First-principles data

CsRbAg₂HfSe₄ in No. 3, neutral hafnium-site vacancy (VHf), supercell of 36 atoms; hybrid DFT (HSE06); calculated widest gap near the Fermi level: 1.751 eV; calculated gap between filled and empty levels: 0.643 eV; net spin moment of the cell: 2 μB; largest spin moment on one atom: 0.386 μB
PdFeOTe in P4/nmm, (100) surface, 7.7 Å film; hybrid DFT (HSE06); calculated band gap: 0.0 eV